{"formula": "amorphous InGaZnO4 cooled from the melt at 3 K/ps", "case": "In atom (bonded to 6 O; to 5 O without the defect; 3.09 Å from the defect) at an O vacancy (charge 0; the missing O was bonded to 3 In and 1 Zn; nearest metals Zn at 1.7 Å, In at 1.8 Å, In at 2.6 Å, In at 3.1 Å and In at 3.3 Å)", "xc": "LAK on r2SCAN geometries", "remark": "such values missed their lab check, which had only other elements; a learned potential made the glass", "¹¹⁵In quadrupolar coupling constant C_Q [MHz]": 270}
{"formula": "hydroxylated wurtzite ZnO(10-10), with 3.0 terminal OH, 3.0 bridging OH and 3.0 H2O per nm²", "case": "surface O atom (bonded to H and 3 Zn; donating an H bond to O; 1.6 Å below the surface's top heavy atom; one of 4 alike)", "xc": "PBEsol ΔSCF on r2SCAN+rVV10 geometries", "O 1s core ionization energy (vacuum-level reference, calibrated using one measured peak) [eV]": 536.55, "O 1s BE shift from the substrate signal [eV]": 1.51}
{"formula": "amorphous In-Ga-Zn oxide (In:Ga:Zn = 1:1:4)", "case": "Zn atom (bonded to 4 O; to 5 O without the defect; 3.81 Å from the defect) at interstitial H (charge -1; as a hydroxyl; nearest metals Zn at 2.5 Å, Zn at 2.6 Å, In at 2.7 Å, In at 2.8 Å and Zn at 2.9 Å)", "xc": "LAK on r2SCAN geometries", "remark": "such values missed their lab check; a learned potential made the glass; it may ionize in a larger cell; metals trap two of the electrons, and in HSE06 such forms are almost never as stable as charge +1; the sign means little, as η is near 1", "⁶⁷Zn quadrupolar coupling constant C_Q [MHz]": -15.3}
{"formula": "CHOH* -> COH* + H* on γ-TiAl(110) with Al termination", "xc": "harmonic transition-state theory on rev-vdW-DF2", "remark": "this method missed its lab check on barriers", "log10 of the rate constant of the forward reaction in s⁻¹ at 200 °C": 11.0, "log10 of the rate constant of the forward reaction in s⁻¹ at 300 °C": 11.4, "log10 of the rate constant of the forward reaction in s⁻¹ at 400 °C": 11.7, "log10 of the reverse rate coefficient in s⁻¹ per surface site at 300 °C, for unit coverages of the reacting species": 5.7}
{"formula": "Mo2CoB2", "sg": "No. 71", "case": "r2SCAN-relaxed structure, a < b < c", "xc": "r2SCAN+SOC", "ballistic conductance per unit area across the (001) plane [×10¹⁵ S/m²]": 0.579, "ballistic conductance per unit area across the (100) plane [×10¹⁵ S/m²]": 0.711, "ballistic conductance per unit area across the (010) plane [×10¹⁵ S/m²]": 0.801, "ballistic conductance per unit area across the (110) plane [×10¹⁵ S/m²]": 0.735, "ballistic conductance per unit area across the (101) plane [×10¹⁵ S/m²]": 0.695, "ballistic conductance per unit area across the (011) plane [×10¹⁵ S/m²]": 0.748}
{"formula": "amorphous In-Ga-Zn oxide (In:Ga:Zn = 3:1:1)", "case": "O atom (neighbours Zn at 2.02 Å (which has 4 O), In at 2.06 Å (4 O), In at 2.22 Å (6 O), Zn at 2.22 Å (5 O); 2.63 Å from the defect) at an O vacancy holding two H (charge 0; as two H on metals; the missing O was bonded to 1 In and 3 Zn; nearest metals Zn at 1.9 Å, Zn at 2.1 Å, In at 2.1 Å, Zn at 2.8 Å and Zn at 3.3 Å)", "xc": "HSE06 on r2SCAN geometries", "remark": "such values missed their lab check; a learned potential made the glass", "¹⁷O NMR quadrupolar coupling parameter C_Q [MHz]": 5.38, "η (EFG)": 0.33}
{"formula": "hydroxylated α-cristobalite SiO2(101) (single silanols, 4.9 OH/nm²)", "case": "band of the rock of CH2 bonded to C and Si (mixed with the antisymmetric Si-O stretch of O bonded to C and Si; the higher in wavenumber of 2 such; one mode per cell) at the reacting site after the step O-H* + Si(nPr)(OMe)3 → O-Si(nPr)(OMe)2* + MeOH, computational cell 1.6 nm² in area", "xc": "r2SCAN+rVV10", "remark": "not checked against measurements; the product may have lower forms", "integrated IR absorption intensity per cell, polarised along the surface normal [km/mol]": 0.9}
{"formula": "ZrO2 (polar orthorhombic, Pca2_1) with Sc on 6.25% of cation sites and O-site vacancies of which 1.56% of O sites are compensating and 1.56% uncompensated", "case": "no applied stress, one SQS realization with cell contents Zr30Sc2O62", "xc": "LDA", "remark": "not checked against measurements", "cell parameter a [Å]": 5.197, "b lattice parameter [Å]": 5.011, "unit-cell edge c [Å]": 5.034}
{"formula": "amorphous SiO2 on amorphous InGaZnO4", "case": "Si atom (bonded to 4 O at 1.57 to 1.70 Å; 0.1 Å into the amorphous InGaZnO4 from the interface) in a stack", "xc": "HSE06", "remark": "one small model of the interface", "IAO-derived net atomic charge q(Si) in the ground state [e]": 1.75}
{"formula": "alpha-AlF3", "sg": "R-3c", "case": "interstitial Cr", "xc": "r2SCAN with HSE06 band edges", "remark": "a lower state may be missing; an unsure finite-size correction; such peaks were too low in GaN", "emission peak energy for radiative hole capture in charge state +1 [eV]": 3.93}
{"formula": "clean Ir(111)", "case": "reaction MoO2Cl2 → MoO2Cl* + Cl* (dissociative adsorption), slab model with a 1.02 nm² lateral cell", "xc": "r2SCAN+rVV10", "remark": "not checked against measurements", "E(product) − E(separated reactants) [eV]": -2.65, "reaction energy at the most stable site found, from separated reactants to product [eV]": -2.70}
{"formula": "rhodium silicide (RhSi)", "sg": "No. 14", "case": "r2SCAN-relaxed structure, a < b < c", "xc": "HSE06 + Boltzmann transport with a constant mean free path", "remark": "not checked against measurements; its Fermi surface is small, so slight doping could change this greatly", "transverse ordinary magnetoresistance Δρ/ρ0 (three-axis mean, B × mean free path = 100 T·nm) [%]": 1.4, "transverse ordinary magnetoresistance Δρ/ρ0 (three-axis mean, B × mean free path = 1000 T·nm) [%]": 100, "ordinary (orbital) longitudinal magnetoresistance averaged over three axes at a field–mean-free-path product of 100 T nm [%]": 0.070, "ordinary (orbital) longitudinal magnetoresistance averaged over three axes at a field–mean-free-path product of 1000 T nm [%]": 1.4}
{"formula": "amorphous multicomponent oxide with In, Ga and Zn cations in a mole ratio of 2:1:1", "case": "O atom (bonded to 2 In, 1 Ga and 1 Zn; 3.92 Å from the defect) at an O vacancy (charge +2; the missing O was bonded to 2 In and 1 Zn; nearest metals In at 2.5 Å, In at 2.5 Å, Zn at 2.6 Å, Ga at 2.7 Å and Ga at 3.4 Å)", "xc": "r2SCAN", "remark": "such values missed their lab check; a learned potential made the glass", "¹⁷O NMR quadrupolar coupling parameter C_Q [MHz]": -1.45, "η (EFG)": 0.47}
{"formula": "polar orthorhombic (Pca21) Hf0.5Zr0.5O2 with Ti on 6.25% of the cation sites", "case": "stress-free, one quasi-random Hf15Zr15Ti2O64 cell, uniform polarization reversal through the tetragonal structure", "xc": "r2SCAN+rVV10", "mean displacement of the anion sublattice relative to the cation sublattice [Å]": 0.567, "average dynamical charge per anion along the switching path [e]": -1.96}
{"formula": "O-adsorbed fcc Cu(111), 1 O atom per simulation cell", "case": "89 Å² surface supercell", "xc": "r2SCAN", "average Cu-O bonding distance, added atoms to substrate atoms [Å]": 1.87}
{"formula": "diamond cubic silicon", "case": "chromium at an interstitial site, charge +1, spin 5/2, about Td symmetry, nucleus: Si with 4 Si at 2.35 to 2.36 Å, 5.95 Å from the atom with the most spin, mean of 12 alike", "xc": "PBEsol on HSE06 geometries", "Voronoi spin population of the atom [electrons]": 0.011}
{"formula": "gas-phase reaction GaMe2F → GaMe2 + F", "xc": "a collision-limit estimate on r2SCAN-D4//PBE0-D3(BJ)", "remark": "not checked against measurements", "upper-limit estimate of log10(k∞ / s⁻¹) at T = 200 °C": -45.0, "upper-limit estimate of log10(k∞ / s⁻¹) at T = 300 °C": -34.2, "upper-limit estimate of log10(k∞ / s⁻¹) at T = 400 °C": -26.6}
{"formula": "GaN(0001) with 75% of the surface Ga atoms terminated by OH and 25% by H2O, after replacement of 1.0 OH/nm² with Br", "case": "reaction OH(surface) + HBr(g) → Br(surface) + H2O(g), periodic surface cell, 1.05 nm² in area", "xc": "rev-vdW-DF2//r2SCAN+rVV10", "remark": "not checked against measurements; the polar slab has an unscreened field; the starting surface has a lower form", "coverage-averaged reaction energy, 0 → this coverage [eV]": -0.70}
{"formula": "a free-standing (011) film of 7 cation layers cut from monoclinic (P21/c) Hf0.5Zr0.5O2", "case": "Hf and Zr in alternate planes, bare", "xc": "r2SCAN+rVV10", "remark": "not checked against measurements", "⟨M–O⟩ bond length of 2-coordinated O at the lower-vacuum-level termination [Å]": 1.98, "average Bader charge of O bonded to 2 cations at the surface with the lower vacuum level [e]": -1.21, "⟨M–O⟩ bond length of 3-coordinated O at the lower-vacuum-level termination [Å]": 2.13, "average Bader charge of O bonded to 3 cations at the surface with the lower vacuum level [e]": -1.32}
{"formula": "amorphous multicomponent oxide with In, Ga and Zn cations in a mole ratio of 1:2:1", "case": "O atom (bonded to 2 In and 2 Ga; 3.11 Å from the defect) at interstitial H (charge -1; as a hydroxyl; nearest metals Ga at 2.5 Å, Ga at 2.6 Å, Ga at 2.6 Å, Ga at 2.6 Å and In at 2.6 Å)", "xc": "HSE06 on r2SCAN geometries", "remark": "such values missed their lab check; a learned potential made the glass; metals trap two of the electrons, and in HSE06 such forms are almost never as stable as charge +1", "¹⁷O NMR quadrupolar coupling parameter C_Q [MHz]": 1.78}
{"formula": "iridium monosilicide (IrSi)", "sg": "No. 62", "case": "bound C–vacancy pair, with the vacancy on the Ir site,, C coordinated by 3 Si and 1 Ir, vacancy formation energy included, C referenced to diamond and removed Ir to elemental Ir", "xc": "PBEsol on rescaled r2SCAN geometries", "remark": "not checked against measurements", "solution energy E_sol excluding zero-point energy [eV]": 3.86}
{"formula": "Si–O bond rupture in the Si(NH2)3-OSiH3 cluster model of silicon oxynitride on acid hydrolysis by H3O⁺ in aqueous medium", "case": "3 additional explicit H₂O, etchant at 1 mol L⁻¹, associative reaction path", "xc": "PBE0-D3(BJ)/SMD//B3LYP-D4", "remark": "this method missed its lab check", "ΔG(INT3, adduct) vs. separated reactants at 25 °C [kJ mol⁻¹]": -108.4, "Gibbs free energy of the fourth transition state (2 H transfers) relative to the separated reactants at 25 °C [kJ mol⁻¹]": -15.2, "ΔG(INT4) vs. separated reactants (adduct, 25 °C) [kJ mol⁻¹]": -10.7, "Gibbs free energy of the fifth transition state (Si–O bond cleavage) relative to the separated reactants at 25 °C [kJ mol⁻¹]": -6.1, "Gibbs free energy change from the separated reactants to the product complex at 25 °C [kJ mol⁻¹]": -74.4}
{"formula": "LaNiZn", "sg": "P-62m", "case": "r2SCAN structure", "xc": "LAK + Boltzmann transport with a constant mean free path", "remark": "not checked against measurements", "transverse ordinary magnetoresistance Δρ/ρ0 (three-axis mean, B × mean free path = 100 T·nm) [%]": 2.9, "transverse ordinary magnetoresistance Δρ/ρ0 (three-axis mean, B × mean free path = 1000 T·nm) [%]": 56, "ordinary (orbital) longitudinal magnetoresistance averaged over three axes at a field–mean-free-path product of 100 T nm [%]": 1.7, "ordinary (orbital) longitudinal magnetoresistance averaged over three axes at a field–mean-free-path product of 1000 T nm [%]": 26}
{"formula": "gas-phase dissociative ionization e⁻ + Se(iPr)2 → Se(iPr) + iPr⁺ + 2 e⁻", "xc": "B2GP-PLYP-D3(BJ)//ωB97X-D3(BJ)", "remark": "not checked against measurements", "0 K thermochemical limit for the reaction [eV]": 9.83}